According to r2SCAN, NdMgPt (#189) (remark: metallic, and in good metals electrons carry most of the heat) has a κ_el at 300 K from the Wiedemann–Franz relation of 12 W/m·K, a K/G of 3.42, a longitudinal acoustic velocity of 3.59 km s⁻¹, a shear-wave speed c_s of 1.65 km s⁻¹, an average speed of sound of 1.86 km s⁻¹, a Debye characteristic temperature of 196 K and a minimum lattice thermal conductivity κ_min of 0.48 W/m·K.